Computed values

alpha-Ta5Si3 (space group I4/mcm) by RPBE => E_form -0.60 eV atom⁻¹; vs expt.: formation enthalpy = -335 kJ/mol (298 K)
EuOs4Sb12 (space group Im-3, cubic) by r²SCANh => E_form -0.25 eV atom⁻¹